Calculated properties

| compound | symmetry | system | method | conduction-band effective mass [m_e] |
|---|---|---|---|---|
| Mg2AlSbN4 | Pmn21 | uniaxial strain ε = +1.5% along [001] | DFT (r2SCAN) | 0.25 |
| Pb2MgZnS4 | Pm | - | MS2 | 0.63 |
| RuP4 | C2221 | - | TASK | 0.33 |
| CdCr2SnO6 | R3 | - | PBEsol+U | 0.42 |
| Zn3CdGa2N2O4 | P1 | uniaxial strain ε = +0.75% along [100] | DFT (r2SCAN) | 0.16 |
| Li3SbS3 | R-3 | +2% biaxial strain in the (0001) plane | DFT (r2SCAN) | 1.13 |
| MgSnO3 (magnesium metastannate) | Cmcm | - | DFT (r2SCAN) | 0.27 |
| K2O (potassium oxide) | P42/mnm | - | DFT (PBEsol) | 0.37 |
| Cd2GeS4 | I-42m | - | TASK | 0.32 |
| BaHfSe3 | I4/mcm | - | MS-PBEl | 0.31 |
| ordered In0.5Sc0.5N | P3m1 | - | DFT (r2SCAN) | 0.16 |
| ZnHg3S2Se2 | Fmm2 | - | HLE16 | 0.10 |